First-principles data

[DFT (r2SCAN)] sulfur atom replacing aluminum at the Σ3 [1-10](112) symmetric tilt grain boundary in RuAl of CsCl type, replacing aluminum 1.4 Å from the grain-boundary plane, one solute atom for every 0.87 nm² (remark: not checked against measurements; the host has moments that may be an artifact): energy change on moving the solute from a substitutional site in bulk RuAl to the segregation site = -0.25 eV